Calculated properties

formula & symmetry & system & functional & remark & result \\
\hline
Mo3Al & Pm-3n & free-standing 1.18 nm thick (100) film, 9 atomic layers, both faces Al/Mo-terminated, 300 K, current along the less conductive in-plane <100> axis & r²SCAN & not checked against measurements & ballistic conductance per width 8.76 G₀/nm; ballistic conductance per cross-sectional area 0.577 ×10¹⁵ S/m²; ratio to the bulk's ballistic conductance per area 1.00; ratio to the bulk's conductivity (at the same constant relaxation time) 0.727 \\
amorphous In-Ga-Zn-O (In:Ga:Zn = 2:1:2) & - & Zn atom (bonded to 3 O; to 4 O without the defect; 1.68 Å from the defect) at an O vacancy with one H 3.5 Å away (charge -1; as H on metal; the missing O was bonded to 1 In, 1 Ga and 1 Zn; the metals nearest to the vacant site are Zn at 1.7 Å, In at 1.9 Å, In at 2.4 Å, Zn at 3.3 Å and In at 3.4 Å) & r²SCAN & not checked against measurements; a learned potential made the glass; it may ionize in a larger cell; metals trap two of the electrons, and in HSE06 such forms are almost never as stable as charge +1; without the cell's charged background, about 0.2 eV higher per unit of positive charge; with the core hole its sign may differ & initial-state Zn 1s binding-energy shift (relative to its element's mean in the defect-free film) 0.32 eV; initial-state Zn 1s binding-energy shift (relative to the same atom without the defect) 0.43 eV \\
CoCp(CO)2 adsorbed on fluorinated rutile TiO2(110), with 5.2 terminal F and 5.2 bridging F per nm² & - & coverage 0.87 per nm², intact & r2SCAN+rVV10 & the gap nearly closes, so it's sensitive to the cell and method; the surface is metastable, as it has a lower form & deformation energy of the surface 0.73 eV; deformation energy of the adsorbate 0.54 eV; interaction energy of the deformed adsorbate and surface -2.43 eV; nonlocal dispersion term of the adsorption energy -0.45 eV \\
cubic vanadium carbide VC & Fm-3m & under uniaxial tension along [100], all other stress components relaxed & r²SCAN & past the first instability in r2SCAN & strain energy (at 5% tensile strain) 34.8 meV/atom; strain energy (at 7.5% tensile strain) 71.3 meV/atom; strain energy (at 10% tensile strain) 115.4 meV/atom; strain energy (at 12.5% tensile strain) 164.5 meV/atom; strain energy (at 15% tensile strain) 216.0 meV/atom; strain energy (at 17.5% tensile strain) 268.2 meV/atom \\
hydroxylated monoclinic ZrO2(-111) surface (4.5 bridging OH/nm²) & - & surface Zr atom (bonded to 6 O, and to F of the adsorbate; 1.5 Å below the adsorbate-free surface's top heavy atom; one of 2 alike) beside intact adsorbed WF6, θ = 0.75 nm⁻² & r2SCAN on r2SCAN+rVV10 geometries & a bond of the surface opens & Bader charge of Zr (ground state) 2.69 e; Bader charge of Zr (with the core hole, counting its charge) 2.75 e; range of the initial-state Zr 3d5/2 shifts over the like atoms (highest less lowest) 0.06 eV \\
amorphous Ga-Zn-O with Ga:Zn = 1:2 & - & O atom (bonded to 3 Zn; 2.06 Å from the defect) at interstitial H (charge -1; as a hydroxyl; nearest metals Zn at 2.4 Å, Zn at 2.4 Å, Zn at 2.7 Å, Zn at 2.9 Å and Ga at 3.3 Å) & HSE06 on r2SCAN geometries & such values missed their lab check; a learned potential made the glass; metals trap two of the electrons, and in HSE06 such forms are almost never as stable as charge +1; includes a lasting rearrangement of the glass & quadrupole coupling C_Q of ¹⁷O 3.59 MHz \\
gas-phase dissociative ionization e⁻ + SbCl2(OSiMe3) → SbCl(OSiMe3) + Cl⁺ + 2 e⁻ & - & - & CCSD(T)//ωB97X-D3(BJ) & not checked against measurements & thermochemical threshold energy at 0 K 16.44 eV \\
the reaction HCOOH* → HCO* + OH* on Mo(110) precovered with 2.3 (Cp) per nm² & - & 1.75 nm² cell & harmonic transition-state theory on r2SCAN+rVV10//rev-vdW-DF2 & the same calculation in rev-vdW-DF2 missed its lab check on clean surfaces' barriers & log10 of the forward rate constant in s⁻¹ (200 °C) 11.4; log10 of the forward rate constant in s⁻¹ (300 °C) 11.7; log10 of the forward rate constant in s⁻¹ (400 °C) 12.0; log10 of the backward rate constant in s⁻¹ (300 °C, per site at unit coverages) -1.8 \\
bulk GaF3 & R-3c & etch reaction GaF3(s) + 2 Htfac(g) → GaF(tfac)2(g) + 2 HF(g) (tfac = trifluoroacetylacetonate) & RPBE//r2SCAN+rVV10 & only r2SCAN+rVV10 has a lab check's verdict & overall reaction energy per atom removed 0.77 eV \\
wurtzite Zn0.67Mg0.33O with substitutional Na on 8.33% of cations, charge-compensated by O vacancies on 4.17% of the O sublattice & - & σ = 0, single SQS configuration, Zn28Mg16Na4O46 & r2SCAN+rVV10 & not checked against measurements & electromechanical coupling kt² 17.2 % \\
In2O3 in the amorphous state & - & In atom (bonded to 5 O; 3.89 Å from the defect) at an O vacancy (charge +2; the missing O was bonded to 4 In; nearest metals In at 2.3 Å, In at 2.5 Å, In at 2.5 Å, In at 2.7 Å and In at 3.7 Å) & r²SCAN & such values missed their lab check, which had only other elements; a learned potential made the glass & quadrupole coupling C_Q of ¹¹⁵In -226 MHz; field-gradient asymmetry η 0.26 \\
gallium nitride GaN & - & Cd on the Ga site neighboring a Li interstitial (Cd_Ga–Li_i), charge +1, spin 1/2, about Cs symmetry, nucleus: N with 3 Ga at 1.94 to 1.95 Å and 1 Cd at 2.19 Å, with the most spin & r2SCAN on HSE06 geometries & in a test radical the isotropic part was over 25% off the all-electron value & isotropic ¹⁴N hyperfine coupling a 18.0 MHz; axial ¹⁴N hyperfine coupling b (A∥ = a + 2b) 13.6 MHz \\
hydroxylated α-Al2O3(0001), with 15.3 bridging OH per nm² & - & Zr atom (bonded to 4 O, and to 3 O of the surface) of intact adsorbed Zr(OMe)4, coverage 0.73 per nm² & r2SCAN+rVV10 & - & shortest bond length Zr-O 1.95 Å; longest bond length Zr-O 2.09 Å; shortest bond length Zr-O (to the surface) 2.42 Å; longest bond length Zr-O (to the surface) 2.43 Å; height above the adsorbate-free surface's top heavy atom 1.9 Å \\
clean Ge(001)-2×1 & - & band of the rock of GeH3 bonded to Ge (2 modes per cell) at the reacting site after the step GeH4(g) → GeH3* + H* (at the two atoms of one dimer (bare Ge and bare Ge)), 2.6 nm² cell & r2SCAN+rVV10 & the product may have lower forms & harmonic wavenumber (intensity-weighted mean) 461 cm-1; harmonic wavenumber with D in place of H 336 cm-1 \\
(0001) face of beta-Si3N4 carrying 6.0 NH2 sites and 6.0 NH sites per nm² & - & band of the antisymmetric Hf-N stretch of NH2 bonded to Hf (2 modes per cell) at the reacting site after the step N-HfCl(NH2)2* + NH3 → N-Hf(NH2)3* + HCl (earlier: HfCl4 binds at N-H and loses Cl as HCl, then NH3 replaces the grafted group's Cl with NH2, releasing HCl (twice)), computational cell 1.5 nm² in area & r2SCAN+rVV10 & such values missed their lab check in r2SCAN+rVV10; the product may have lower forms; less sure, as it couples to atoms that were held & harmonic wavenumber of the band's lowest mode 496 cm-1; harmonic wavenumber of the band's highest mode 522 cm-1; harmonic wavenumber (as seen by a field normal to the surface) 496 cm-1; harmonic wavenumber (as seen by a field parallel to the surface) 518 cm-1 \\
BN in the cubic F-43m structure with 6.25% of the N atoms replaced by O (5.3×10²¹ cm⁻³) & - & neutral dopants on a regular lattice, r2SCAN cell of the dopant-free crystal, SOC off & LAK on r2SCAN geometries & the same calculation in HSE06 missed its lab check & optical effective mass (undoped host with as many electrons in rigid bands) 0.487 m_e; unscreened plasma energy (undoped host with as many electrons in rigid bands) 3.88 eV \\
NH3* + I* → NH2* + HI* on W(110) & - & - & r2SCAN+rVV10//rev-vdW-DF2 & the same calculation in rev-vdW-DF2 missed its lab check; a lower path, on which other bonds change too, may exist & activation barrier from the separately adsorbed reactants 2.30 eV \\
amorphous Ga-Zn-O with Ga:Zn = 1:1 & - & 36 Ga atoms, pristine, quenched model 8 & LAK on r2SCAN geometries & such values missed their lab check; a learned potential made the glass & mean size of the quadrupole coupling C_Q of ⁷¹Ga (over all) 14.0 MHz; mean size of the quadrupole coupling C_Q of ⁷¹Ga (over the 28 bonded to 4 O) 13.8 MHz; mean size of the quadrupole coupling C_Q of ⁷¹Ga (over the 8 bonded to 5 O) 14.4 MHz \\
cubic hafnium carbide HfC & Fm-3m & vacancy-assisted Rh migration, substituting for C, as a complex with a vacant C site & RPBE on r2SCAN geometries & not checked against measurements; activation energies built on it missed their lab check & migration barrier (in all three dimensions) 2.94 eV; top of the highest hop in which the guest moves (above the lowest guest-vacancy pair) 1.10 eV \\
(111)-oriented cubic BN surface & F-43m & one face of a slab cut with steps, 18.8 Å thick, lateral cell 5.11 by 5.11 Å, included angle 60°, uppermost N on that face & r²SCAN & may depend on the slab's thickness; the slab has begun to turn into another phase & Bader charge -2.27 e; shortest N-B distance 1.453 Å \\
reaction Rh(acac)3* → Rh(acac)2* + acac* on Rh(211) precovered with 1.1 acac per nm² & - & 1.78 nm² cell, acac: acetylacetonate & harmonic transition-state theory on RPBE//rev-vdW-DF2 & any barrier to entering the layer is left out; DFT didn't follow the whole path; may be too fast, as any rise to the separated fragments isn't counted & log10 of the reaction probability per collision from the gas (300 °C, if the layer doesn't block it) -31.1 \\
cubic C & Fd-3m & O-vacancy complex (O_C–V_C), spin magnetic moments of 1 and 2 μB in charge states +1 and 0, respectively & HSE06 & may be a broken-symmetry spin state; such values missed their lab check & emission width at 0 K (electron capture at charge +1) 0.21 eV; emission width at 0 K (hole capture at charge 0) 0.24 eV \\
4H-SiC & P63mc & Pd on the Si site (Pd_Si), 4H polytype, charge 0, spin 1, on the hexagonal site of Si, about Cs symmetry, nucleus: C with 4 Si at 1.87 to 1.89 Å, 4.79 Å from the atom with the most spin & HSE06 & the ground state is unsure & isotropic ¹³C hyperfine coupling a 6.18 MHz; axial ¹³C hyperfine coupling b (A∥ = a + 2b) 1.24 MHz; net spin on the atom (in its Voronoi cell) 0.022 electrons; net s spin on the atom (in its PAW sphere) 0.002 electrons; net p spin on the atom (in its PAW sphere) 0.012 electrons \\
amorphous In-Ga-Zn oxide (In:Ga:Zn = 2:1:3) & - & O atom (neighbours Zn at 1.94 Å (which has 4 O), Zn at 1.94 Å (5 O), Zn at 2.10 Å (4 O), In at 2.19 Å (6 O)), defect-free, quenched sample 6, 1 eV broadening, energy scale calibrated to ZnO's measured peak & r2SCAN with a full core hole & not checked against measurements; a learned potential made the glass & peak cross-section of the O K-edge absorption (1st of 2 peaks) 0.78 Mb; peak cross-section of the O K-edge absorption (2nd of 2 peaks) 1.11 Mb \\
Ti(CH3)* on TiSi2(131) (C54 phase, Si/Ti termination, cell with a < b < c) & - & - & rev-vdW-DF2 & - & shortest bond from adsorbate Ti to surface Si 2.46 Å; shortest bond from adsorbate Ti to surface Ti 2.76 Å; shortest bond from adsorbate C to surface Ti 2.32 Å; Ti-C bond length within the adsorbate 2.17 Å; longest C-H bond length within the adsorbate 1.12 Å \\
Si dangling bond (backed by two Si and one O) with added Cl near the interface of SiO2 on Si0.75Ge0.25(001) strained to Si & - & z = 0.8 Å into Si0.75Ge0.25, with z = 0 at interface 2 & HSE06 & one site in one model; the site was built around H, so may be tight; a lower structure may be missing; not checked against measurements & binding energy (positive if bound) relative to a free Cl atom (charge 0 before and after) 2.68 eV; binding energy (positive if bound) relative to a free Cl atom (Fermi level at the VBM of Si0.75Ge0.25) 2.37 eV; binding energy (positive if bound) relative to a free Cl atom (Fermi level at mid-gap of Si0.75Ge0.25) 2.68 eV; binding energy (positive if bound) relative to a free Cl atom (Fermi level at the CBM of Si0.75Ge0.25) 2.68 eV \\
clean (-111)-oriented monoclinic HfO2 surface & - & surface Hf atom (bonded to 6 O, and to F of the adsorbate; 1.3 Å below the adsorbate-free surface's top heavy atom; one of 2 alike) beside intact adsorbed BF3, θ = 0.76 nm⁻² & r2SCAN+rVV10 & - & shortest bond length Hf-O 2.08 Å; longest bond length Hf-O 2.18 Å; bond length Hf-F (to the adsorbate) 2.23 Å \\
gas-phase conversion of SiH(CH3)(NH2)2 to SiH(NH2)3 via protonolysis by NH3 with release of CH4 & - & - & PW6B95-D3(BJ)//ωB97X-D3(BJ) & - & reaction enthalpy at 298 K -71.3 kJ/mol \\
clean θ-TaN(0001) slab terminated in Ta & - & ordered monolayer of the carboxylic acid C11H5F17O2 (R-COOH → RCOO* + ½ H2, R = 1H,1H,2H,2H-perfluorodecyl), grafting density 2.69 molecules/nm², 1 per simulation cell & rev-vdW-DF2 & not checked against measurements & work function of the uncoated surface 5.29 eV \\
conversion of HOCl and SiH3(GeH3) to HCl and GeH2(OH)(SiH3) in an aqueous medium & - & 1 mol dm⁻³ in pure water, undissociated forms, no explicit solvent & r2SCAN-D4/SMD//B3LYP-D4 & checked against only a few measurements & Gibbs energy of reaction at 25 °C -264.7 kJ/mol \\
Nb2O5 in the amorphous state & - & reaction Nb-O + H2 → Nb-H + H-O of one molecule with one Nb-O bond, single typical site: bond length 1.89 Å, Nb under attack with 7 O neighbors, departing O with 2 Nb neighbors and a bond angle of 139° & r2SCAN on r2SCAN+rVV10 geometries & barely checked against measurements; a learned potential made the glass; other bonds change too; probably about 0.2 eV too low, to judge by coupled cluster on molecules; the search is unsure in glasses with a metal; reducing the cations instead may be far more favourable; the attacked bond doesn't fully break & transition-state energy (relative to the free gas and the empty glass) 2.01 eV; activation barrier (from the molecule's lowest state beside the bond) 1.86 eV \\
ZrSSe stacked AbC CaB on a ZrSe2 layer, its Se side down and S side up (Se-Zr-S) & - & site letters run upward, cations lowercase and anions uppercase, layers constrained to equal in-plane lattice constants & r2SCAN+rVV10 & not checked against measurements & energy relative to AbC AbC stacking 84.64 meV per unit cell; interlayer spacing between the facing atomic planes 3.702 Å; electrostatic potential step (vacuum above minus below) 93.1 mV \\